Simulation summary

Task: estimate the r2SCAN result for V2Tc in I4/mmm.
Answer: modulus of rigidity 118 GPa and Young's modulus E 304 GPa

Task: estimate the r2SCAN result for Ni3Cd2Al2 in I4/mmm.
Answer: modulus of rigidity 47 GPa and Young's modulus E 126 GPa

Task: estimate the r2SCAN+rVV10 result for Li2VF6 in R-3.
Answer: modulus of rigidity 13 GPa and Young's modulus E 35 GPa

Q: What does r2SCAN+rVV10 give for MgRu2OsSi4 in P-1?
A: The modulus of rigidity is 124 GPa and the Young's modulus E is 309 GPa.